Calculated properties

We ran PBEsol ΔSCF on r2SCAN+rVV10 geometries on a surface Zn atom (bonded to 4 O; 1.3 Å below the adsorbate-free surface's top heavy atom; one of 2 alike) beside reacted HF (split into F (on Zn) and H (on O)) on hydroxylated wz-ZnO(0001) (5.6 μ-OH nm⁻²) (surface coverage 0.92 nm⁻²) (remark: its lab check passed, but had no case like this; the slab has an unscreened polarization field; the slab's own field lowers the top's lines by roughly 0.2 eV against the substrate's; other products may be lower) and found that its Zn 2p3/2 core-level shift with respect to the substrate line is 0.57 eV.
When a surface Zn atom (bonded to 3 O, and to N of the adsorbate; 1.5 Å below the adsorbate-free surface's top heavy atom) beside intact adsorbed SiMe3(NMe2) on bare a-InGaZnO4 surface (surface coverage 0.86 nm⁻²) is calculated with HSE06 ΔSCF on r2SCAN+rVV10 geometries (remark: its lab check passed, but had no case like this; one small patch, and a learned potential made the glass), the Zn 2p3/2 core-level shift with respect to the substrate line is 0.18 eV.